Computed values

When the gas-phase dissociation BH(OMe) → BH + OCH3 is calculated with CCSD(T)//ωB97X-D3(BJ) (remark: not checked against measurements), the bond dissociation energy at 0 K is 4.99 eV. We ran r²SCAN+rVV10 on wurtzite AlN co-doped with In (12.5% of cation sites) and Y (12.5% of cation sites) (stress-free, one quasi-random Al36In6Y6N48 cell, single domain) (remark: this method missed its lab check) and found that its piezoelectric constant d33 is 8.9 pm/V, its piezoelectric constant d31 is -3.9 pm/V, its piezoelectric constant d15 is -4.5 pm/V and its piezoelectric constant d33,f of a clamped film (along c) is 5.84 pm/V. We ran rev-vdW-DF2 on PFO/Mo(110) and found that its net Bader charge on the adsorbate is -1.01 e, its work function change on adsorption (one adsorbate per 1.12 nm²) is 0.27 eV and its highest harmonic wavenumber of the adsorbate is 789 cm-1. When a vacancy of O at the 180° domain wall on (100) in polar orthorhombic (Pca21) HfO2 (with the tetragonal pattern reversed and the polar layers in register, charge +2, defect at (0.25, 0.75, 0.25) of the non-polar parent's cell, 3-fold O site, one defect per 51 Å² of wall) is calculated with r²SCAN+rVV10 (remark: not checked against measurements; uncorrected for its images' field, which can attract the wall), the size of its energy difference between the two domains is 0.001 eV.